Computed values

With MACE-MPA-0 (machine-learned potential), we obtain for LaSc₅Zn₄ in P4/mmm an elastic tensor component C44 of 46.03 GPa, a Voigt-Reuss-Hill Poisson ratio ν_VRH of 0.216, a longitudinal wave speed c_L in a polycrystal of 4.297 km s⁻¹, an isotropic aggregate V_S of 2.586 km s⁻¹ and a Debye temperature Θ_D from the average sound velocity of 307.6 K.
Calculations on a Cd(Hg) center in a sheet of mercury diiodide (1 out of 8) with DFT (LDA) yield an electron affinity of 4.55 eV.
With r2SCAN+SOC, we obtain for MgGa₂ (1 1 0) in I4/mmm (6.4 Å thick layer) (remark: doubtful) a DOS near E_F (about ±0.2 eV) of 0.370 states/eV per atom.
Calculations on SrGaAlSe₄ (1 0 0) in P4/nbm (11.5 Å thick layer) with DFT-PBEsol yield an ionisation energy of 5.99 eV.
Calculations on Ga4AlP5 in R3m with DFT (r2SCAN) yield a calculated band gap E_g of 1.86 eV.
With DFT (r2SCAN), we obtain for B₅P₂AsSb₂ in R3m a formation energy of 0.05 eV atom⁻¹.
Calculations on a neutral As(Co) center in CoNiAs in Pnma (24-atom cell, chemical potentials of the pure elements) with MACE-MPA-0 (machine-learned potential) yield a defect formation enthalpy ΔH_f of 2.15 eV.
Calculations on Cd₃Zn₂Te₅ in Cm with PET-OMAD-S (machine-learned potential) yield a bulk modulus of 43 GPa.